DFT results

CsPbInBr4Cl2 (space group C2) by WC (remark: doubtful: it includes the strain energy of another functional's geometry) => enthalpy of mixing ΔH_mix from the P312 end members CsPbInCl6 and CsPbInBr6 -1.364 meV/atom